First-principles data

Task: estimate the DFT (LDA) result for BiLiO3 (C2/c, #15).
Answer: electron effective mass m* 0.36 m₀

Task: estimate the DFT-PBEsol result for GeYSbS4 (I-4m2, #119).
Answer: cell volume per atom 22.5 Å³/atom